Calculated properties

scalar-relativistic r2SCAN predicts that an isolated neutral Kr–Sn atom pair (lowest electronic state found, the interaction energy over the bare nuclei's repulsion) (remark: not checked against measurements) has a screening function (1.3 Å apart) of 0.00339, a screening function (1.4 Å apart) of 0.00254, a screening function (1.5 Å apart) of 0.00189, a screening function (1.6 Å apart) of 0.00140, a screening function (1.8 Å apart) of 0.000760 and a screening function (2 Å apart) of 0.000401. scalar-relativistic r2SCAN gives an isolated neutral As–Os atom pair (lowest electronic state found, the interaction energy over the bare nuclei's repulsion) (remark: not checked against measurements) a screening function (0.8 Å apart) of 0.0112 and a screening function (0.9 Å apart) of 0.00769. scalar-relativistic r2SCAN predicts that an isolated pair of neutral Ti and In atoms (lowest electronic state found, the interaction energy over the bare nuclei's repulsion) (remark: not checked against measurements) has a screening function (0.25 Å apart) of 0.177, a screening function (0.3 Å apart) of 0.138, a screening function (0.35 Å apart) of 0.109, a screening function (0.4 Å apart) of 0.0871, a screening function (0.45 Å apart) of 0.0708 and a screening function (0.5 Å apart) of 0.0585. scalar-relativistic r2SCAN predicts that an isolated neutral Si–Tc atom pair (lowest electronic state found, the interaction energy over the bare nuclei's repulsion) (remark: not checked against measurements; r2SCAN's free Tc atom has a configuration that isn't the lowest in CCSD(T)) has a screening function (0.9 Å apart) of 0.0166, a screening function (1 Å apart) of 0.0116, a screening function (1.1 Å apart) of 0.00794, a screening function (1.2 Å apart) of 0.00538, a screening function (1.3 Å apart) of 0.00353 and a screening function (1.4 Å apart) of 0.00223.